First-principles data

| crystal | theory | result |
|---|---|---|
| oxygen adlayer on Pt(111) with the second metal layer replaced by Pd | the mean of r²SCAN and BEEF-vdW | O adsorption energy at 1/4 ML -1.14 eV; energy of swapping the top two layers under oxygen -0.033 eV/atom |
| O* on +2%-strained Co_ML/Ni/Co(0001) | the mean of r²SCAN and BEEF-vdW | O adsorption energy at 1/4 ML -2.82 eV; O adsorption energy from 1/4 to 1/2 ML -1.80 eV; energy of swapping the top two layers under oxygen 0.11 eV/atom |
| oxygen on a monolayer of Ru on Ir(111) at +8% strain | the mean of r²SCAN and BEEF-vdW | O adsorption energy at 1/4 ML -3.40 eV; O adsorption energy from 1/4 to 1/2 ML -2.62 eV; change in work function at 1/4 ML 0.26 eV; upright O vibration at 1/4 ML 396 cm⁻¹; energy of swapping the top two layers under oxygen 0.17 eV/atom |
| oxygen on a monolayer of Ru on Pd on Ru(0001) at -2% strain | the mean of r²SCAN and BEEF-vdW | O adsorption energy at 1/4 ML -2.93 eV; energy of swapping the top two layers under oxygen 0.20 eV/atom |
| oxygen on two atomic layers of rhenium supported on the (111) face of aluminum | RPA (VASP, free layers: 2, k points: 12, layers: 4) | O adsorption energy at 1/4 ML -3.71 eV |
| O/Pd(111) (ε = +1%) | r²SCAN (VASP, k points: 12) | O adsorption energy at 1/4 ML -1.57 eV; upright O vibration at 1/4 ML 435 cm⁻¹ |
| oxygen on Sc(0001) at -2% strain | BEEF-vdW (VASP, free layers: 2, k points: 12, layers: 4, vacuum ang: 16) | O adsorption energy at 1/4 ML -6.13 eV; O adsorption energy from 1/4 to 1/2 ML -6.12 eV |
| platinum (111) surface with adsorbed O atoms | the mean of r²SCAN and BEEF-vdW | O adsorption energy at 1/4 ML -1.06 eV; O adsorption energy from 1/4 to 1/2 ML -0.53 eV; O adsorption energy from 1/2 to 1 ML 0.6 eV; upright O vibration at 1/4 ML 461 cm⁻¹; energy of swapping the top two layers under oxygen 0.00 eV/atom |
| O adsorbed on monolayer Zr on Hf(0001) | the mean of r²SCAN and BEEF-vdW | O adsorption energy at 1/4 ML -5.89 eV; O adsorption energy from 1/4 to 1/2 ML -5.74 eV; O adsorption energy from 1/2 to 1 ML -5.07 eV; change in work function at 1/4 ML -0.20 eV; upright O vibration at 1/4 ML 426 cm⁻¹; energy of swapping the top two layers under oxygen -0.053 eV/atom |